DFT results

Within optB88-vdW+U, VTe2 [No. 187] (+2% biaxial strain in the (0001) plane) is found to have a largest local magnetic moment (spin contribution) of 2.036 μ_B.
Within MVS, NaMoAl2F6 [Fm-3m] (on the lattice of NaMoTl2F6) is found to have a largest local magnetic moment (spin contribution) of 2.588 μ_B.
NaFeO6Br [No. 149] was studied in PBEsol+SOC, where its largest local magnetic moment (spin contribution) equals 1.663 μ_B and its magnitude of the largest atomic orbital magnetic moment equals 0.005 μ_B.
Within PBEsol+SOC, Sr2CrTaO6 [I4/m] (remark: not the ground state) is found to have a largest local magnetic moment (spin contribution) of 2.660 μ_B and a magnitude of the largest atomic orbital magnetic moment of 0.047 μ_B.
BaCo2F6 [No. 162] was studied in HSE06 hybrid DFT, where its largest local magnetic moment (spin contribution) equals 2.742 μ_B.
NiCu3 [Pm-3m] (on the lattice of NiPt3) was studied in DFT-LDA, where its largest local magnetic moment (spin contribution) equals 0.000 μ_B.
Within DFT-LDA, TiHfZn4 [F-43m] (remark: doubtful: differences from other cells or methods may come from unequal k-meshes, smearings or other settings) is found to have a largest local magnetic moment (spin contribution) of 0.718 μ_B.
Sr2MnTeO6 [No. 87] was studied in PBE0-1/3 (remark: not the ground state), where its largest local magnetic moment (spin contribution) equals 4.582 μ_B.
MoN2F4 [P-1] (at 4 GPa) was studied in PBEsol+SOC, where its largest local magnetic moment (spin contribution) equals 1.707 μ_B and its magnitude of the largest atomic orbital magnetic moment equals 0.153 μ_B.
Within PBEsol+SOC, Fr2MoOCl5 [No. 107] is found to have a largest local magnetic moment (spin contribution) of 0.804 μ_B and a magnitude of the largest atomic orbital magnetic moment of 0.035 μ_B.
Within PBEsol+SOC, BaNiZnF6 [P312] is found to have a largest local magnetic moment (spin contribution) of 1.668 μ_B and a magnitude of the largest atomic orbital magnetic moment of 0.163 μ_B.
Within LDA+U, PbInFeF6 [No. 156] is found to have a largest local magnetic moment (spin contribution) of 4.245 μ_B.
Within HISS, CaCrOTe [No. 31] (remark: doubtful: it relaxed to a cell whose proportions differ from the given one's by over 8%) is found to have a largest local magnetic moment (spin contribution) of 3.098 μ_B.
NiPSe3 [No. 12] (+3.6% biaxial strain in the (001) plane, other dimensions held) was studied in r²SCAN+rVV10 (remark: not the ground state), where its largest local magnetic moment (spin contribution) equals 1.395 μ_B, its strain energy equals 26.41 meV atom⁻¹ and its mean in-plane stress σ_∥ (positive = tensile) equals 5.033 GPa.
Ca5VO6 [C2/m] (-1% uniaxial strain along [010]) was studied in HSE06 hybrid DFT (remark: not the ground state), where its largest local magnetic moment (spin contribution) equals 2.464 μ_B, its strain energy equals 0.829 meV atom⁻¹ and its uniaxial stress σ (positive in tension) equals -2.042 GPa.
Cd2MnS3 [No. 186] (+3% biaxial strain in the (11-20) plane, other dimensions held) was studied in r²SCAN+rVV10 (remark: not the ground state), where its largest local magnetic moment (spin contribution) equals 4.519 μ_B.